Calculations on an ordered monolayer of the aminosilane C10H17NSi (O-H* + R-SiMe2(NMe2) → O-SiMe2R* + HNMe2, R = phenyl) on α-cristobalite SiO2(101) (4.9 single silanols/nm²) (2.45 × 10¹⁴ molecules/cm², 2 per cell) with optB88-vdW on rev-vdW-DF2 geometries (remark: this kind of calculation missed its lab check; such changes were mostly too negative) yield a vacuum level shift ΔE_vac on coating, excluding band bending of -0.80 eV. Calculations on the reaction [C6H5N]H* + HfCpCl3 → [C6H5N]Hf(C5H5)Cl2* + HCl (HfCpCl3 = trichloro(cyclopentadienyl)hafnium) at a full inhibitor layer of aniline (bound by aniline → C6H6N* + ½ H2; 1.9 per nm²) on bare (0001) face of ruthenium (1.57 nm² surface unit cell) with rev-vdW-DF2//r2SCAN+rVV10 (remark: not checked against measurements; other bonds change too) yield an overall reaction energy, separated reactants to separated products of -0.77 eV. Calculations on the CN adlayer on the Si-terminated HfSi(210) surface (b < c < a) (1.07 nm² surface supercell) with optB88-vdW//rev-vdW-DF2 (remark: not checked against measurements; at best metastable in rev-vdW-DF2) yield a ΔE_f per adsorbate at θ = 7.5 nm⁻² (ref. CH4(g), NH3(g), H2(g)) of 2.27 eV. Calculations on the reaction SiH2Cl2 → SiH2Cl* + Cl* on amorphous Al2O3 surface with an OH density of 7.2 nm⁻² (1.11 nm² surface unit cell) with optB88-vdW//r2SCAN+rVV10 (remark: r2SCAN+rVV10 missed its lab check on barriers; one patch of a glass that a learned potential made; other bonds change too; the slab has a lower form) yield a transition-state level, with the zero of energy at the separated reactants of -0.56 eV. With DFT-HSE06, we obtain for Ag_Al in wurtzite aluminium nitride (space group P63mc) a PL band width W(300 K) for electron capture by the -1 state of 0.53 eV. Calculations on an additional Ru atom in organosilicate glass (SiCOH) with a 25% fraction of CH2 bridging groups (q = -1, E_F = E_g/2 above the VBM, average of the lowest-energy sites of all cells) with PBEsol on r2SCAN geometries (remark: not checked against measurements; the glass is a bond-switching model) yield a solution energy relative to bulk Ru of 5.76 eV and an insertion energy relative to an isolated Ru atom of -2.01 eV. Calculations on a C atom (bonded to 3 H and N; one of 4 alike) of intact adsorbed SiMe2(NMe2)2 on bare CoSi2(111) slab whose topmost trilayer is Si–Co–Si (adsorbed at an areal density of 0.91/nm²) with r2SCAN+rVV10 yield a bonded C–H distance of 1.09 Å, a bonded C–N distance of 1.49 Å and a height along the surface normal, measured from the adsorbate-free slab's topmost heavy atom of 2.6 Å. With DFT-PBEsol, we obtain for Al(111) with Ta on 1/4 of the lattice sites of the first layer (remark: the added element's arrangement is assumed) a work function of 4.18 eV. With LAK on r2SCAN geometries, we obtain for an O atom (bonded to 1 In and 4 Zn; 3.52 Å from the defect) at an O vacancy (charge 0; the missing O was bonded to 2 In and 1 Zn; nearest metals Zn at 1.6 Å, In at 1.9 Å, In at 1.9 Å, Ga at 3.3 Å and Zn at 3.6 Å) in amorphous InGaZnO4 quenched at 3 K/ps (remark: such values missed their lab check; a learned potential made the glass) a ¹⁷O QCC (C_Q) of -2.37 MHz. With DD-RSH-CAM, we obtain for Hf_Si in diamond cubic elemental silicon a minimum stable charge q_min of 0.00 e. With B2GP-PLYP-D3(BJ)//ωB97X-D3(BJ), we obtain for the gas-phase dissociation Hdmpd → (CH3)2CCHCCH2 + CH3 (parent molecule: 2,4-dimethyl-1,3-pentadiene) (remark: not checked against measurements) a ΔE_diss(0 K) of 3.66 eV. With scalar-relativistic PBE0, we obtain for an isolated pair of neutral Ba and Lu atoms (lowest electronic state found, head-on collision, by centre-of-mass energy) (remark: not checked against measurements) a minimum interatomic separation R_min in a collision at 1000 eV of 0.745 Å and a minimum interatomic separation R_min in a collision at 3000 eV of 0.551 Å.